Simulation summary

When the Σ3 (77-5)/(-1 -1 11)[1-10] asymmetric tilt grain boundary in rock-salt TiN is calculated with LAK + Landauer transport (remark: the same calculation in r2SCAN missed its lab check on pure metals' clean boundaries), the RA product is 1.97 fΩ m², the ⟨R⟩ for electrons impinging from the (77-5) grain is 72.6 %, the ⟨R⟩ for electrons impinging from the (-1 -1 11) grain is 68.7 % and the area-normalised Landauer conductance, G/A is 0.3595 ×10¹⁵ S/m².
We ran r²SCAN+rVV10 on the polar Pca2₁ phase of ZrO2 with 6.25 cat.% Sr and compensating vacancies on 3.12% of O sites (unstressed, one Zr30Sr2O62 SQS, +P to −P along the lowest unconstrained path located, 32 f.u. switched) and found that its volume per cation site at the transition state is 34.05 Å3 and its calculated band gap (at the transition state) is 4.08 eV.
When migration of the nitrogen interstitial in Co (cobalt) (Fm-3m) (ferromagnetic state) is calculated with RPBE + harmonic transition-state theory (remark: this method missed its lab check on diffusivities), the log10 of the diffusion coefficient in m²/s at 100 °C is -25.9, the log10 of the diffusion coefficient in m²/s at 400 °C is -17.1, the log10 of the diffusion coefficient in m²/s at 800 °C is -13.1, the diffusion Ea (local Arrhenius slope, 400 °C) is 1.46 eV and the log10 of the diffusion pre-exponential factor D0 (m²/s) at 400 °C is -6.2.
We ran r²SCAN-D4//PBE0-D3(BJ) on the gas-phase reaction TiCl4(PMe3) → TiCl4 + PMe3 (remark: not checked against measurements) and found that its bond dissociation energy at 298 K (as an enthalpy) is 79.0 kJ mol⁻¹.
We ran CCSD(T)//ωB97X-D3(BJ) on non-resonant production of the fragment ion pair Zn⁺ + SH⁻ by electron impact on gaseous Zn(SH) (remark: not checked against measurements) and found that its thermodynamic energy threshold E_thr at 0 K is 8.34 eV.
We ran transition-state theory on optB88-vdW//r²SCAN+rVV10 on (cyclopentadienyl)tris(dimethylamido)hafnium adsorbed on a full inhibitor layer of benzotriazole (bound by benzotriazole → C6H5N3*; 2.0 per nm²), less one molecule per cell, on bare W(110) slab (1.48 nm² supercell) (remark: not checked against measurements; with estimated vibrations) and found that its activation energy for molecular desorption from the Arrhenius equation at 250 °C is 2.08 eV, its log10 of the molecular desorption rate constant in s⁻¹ at 150 °C is -0.7, its log10 of the molecular desorption rate constant in s⁻¹ at 250 °C is 4.0 and its log10 of the molecular desorption rate constant in s⁻¹ at 350 °C is 7.2.
When F substituting for one Mo atom at a depth of 4.6 Å in Si-terminated hexagonal MoSi2(10-11) (F shifts off the site during geometry optimization) is calculated with rev-vdW-DF2, the vertical position of F above the clean surface's outermost atoms is -3.82 angstrom, the off-center displacement of F is 1.05 angstrom, the F–Si NN distance is 1.77 angstrom, the partial charge on F from Bader analysis is -0.93 e and the max. host atom displacement is 0.43 angstrom.
We ran r²SCAN+rVV10 on the etch step *Zn + *OH + HF(g) → *Zn-F + H2O(g) (HF turning OH into H2O) on hydroxylated wurtzite ZnO(0001), with 5.6 bridging OH per nm² (1.08 nm² surface cell) (remark: the polar slab has an unscreened field; the saddle covers only a later part of the step) and found that its zero-point energy correction to the activation barrier, measured from the initial state of the path is -0.04 eV and its zero-point energy correction to the transition-state energy, relative to the separated reactants is 0.13 eV.
When an O atom (bonded to 1 In and 2 Ga at 1.86 to 2.22 Å) in a-InGaZnO (In:Ga:Zn = 1:2:1) (non-defective cell, melt-quench realization 2) is calculated with r2SCAN (remark: such values missed their lab check; a learned potential made the glass), the C_Q(¹⁷O) is 4.82 MHz and the EFG asymmetry parameter η is 0.65.
When V(N)–F(O) in sinoite (disilicon dinitride oxide) (charge +1, spin 1/2, about C1 symmetry, nucleus: O with 2 Si at 1.60 to 1.64 Å, 3.82 Å from the atom with the most spin) is calculated with r²SCAN on HSE06 geometries (remark: this charge is never the stable one), the ¹⁷O quadrupole coupling constant is -4.88 MHz and the local spin population from Voronoi analysis is 0.039 electrons.
We ran PBEsol on the Mo adatom on pseudomorphic 2 ML Cu/Rh(111) (remark: not checked against measurements; the adatom is metastable, as it's lower once it enters or rearranges the surface; a lower route may have been missed; functionals disagree on its spin; the added element's arrangement is assumed) and found that its Ed (hopping, easiest direction) is 0.120 eV.
We ran PBEsol on a 6-atom Ni cluster on bare β-Si3N4(0001) (unreacted with the surface) (remark: the same calculation in r2SCAN+rVV10 missed its lab check; the surface is metastable, as it has a lower form) and found that its energy of the heaped or upright form less the flat-lying form is 0.77 eV.
We ran r²SCAN-D4//ωB97X-D3(BJ) on Br⁻ formation from gas-phase ReBr by electron attachment with loss of atomic Re (remark: not checked against measurements; a ground state's spin is unsure) and found that its thermodynamic energy threshold E_thr at 0 K is -0.17 eV.
When the As(i) defect in hexagonal germania is calculated with r²SCAN with HSE06 band edges (remark: a lower state may be missing; a charge may not be stable; the carriers may be the host's own), the highest stable charge state is 5 e.
We ran r²SCAN-D4//ωB97X-D3(BJ) on the gas-phase ion-pair formation e⁻ + Al(allyl) → Al⁺ + allyl⁻ + e⁻ (remark: not checked against measurements) and found that its thermodynamic energy threshold E_thr at 0 K is 8.38 eV.
When gaseous NHCl⁺ (triplet, cation of: chlorohydridonitrogen) is calculated with PBE0-D3(BJ)//ωB97X-D3(BJ) (remark: the singlet is spin-contaminated, so the true gap may differ much; a ground state's spin is unsure), the singlet–triplet electronic energy gap (ES − ET) is 0.12 eV.